First-principles data

- SrAl (R-3m): HSE03 computed E_gap 0.00 eV
- Y2SSe2 (Immm, orthorhombic): GGA-PBEsol vt (polycrystal) 2.386 km s⁻¹, Debye temperature ΘD from the average sound velocity 264.2 K
- La2NiAgZn intermetallic (P2_1/m, monoclinic), substitutional Li impurity at the Ag site (LiAg), 25% Li doping: r²SCAN density of electronic states g(E) within roughly 0.4 eV on either side of the Fermi level 0.740 states/eV per atom
- ordered ZnS0.75Te0.25(11-20) surface (R3m, rhombohedral), film 3.9 angstroms in thickness: HSE computed E_gap 3.75 eV
- Ru3Co2Ni intermetallic (P3m1, trigonal), (11-20) face, film 5.3 angstroms in thickness: LDA (remark: doubtful: it includes the strain energy of another functional's geometry) surface energy σ 3.61 J/m²
- magnesium palladium silicide (Mg2Pd3Si) (R-3m, rhombohedral), substitutional Al impurity at the Si site (AlSi), sublattice concentration 1/4: GGA-PBEsol density of electronic states g(E) within roughly 0.4 eV on either side of the Fermi level 0.280 states/eV per atom
- rubidium copper fluoride (RbCuF3) (P4/mbm, tetragonal): HSE12s density of electronic states g(E) within roughly 0.4 eV on either side of the Fermi level 0.203 states/eV per atom
- HgTe (F-43m), Sn substituting for Te, 1 in 16: GGA-PBEsol (remark: doubtful) substitution energy E_sub 1.07 eV